Simulation summary

We ran r2SCAN meta-GGA on a Zn atom (bonded to 4 O; 2.50 Å from the defect) at interstitial H (charge -1; as a hydroxyl; nearest metals Zn at 2.5 Å, In at 2.6 Å, Zn at 2.6 Å, In at 3.0 Å and Zn at 3.0 Å) in amorphous InGaZnO4 of low density (4.75 g/cm³) (remark: not checked against measurements; a learned potential made the glass; it may ionize in a larger cell; metals trap two of the electrons, and in HSE06 such forms are almost never as stable as charge +1; without the cell's charged background, about 0.2 eV higher per unit of positive charge; with the core hole its sign may differ) and found that its initial-state Zn 1s core-level binding energy shift relative to the Zn average in the defect-free film is 0.55 eV and its change in the atom's initial-state Zn 1s binding energy on introducing the defect is 0.34 eV.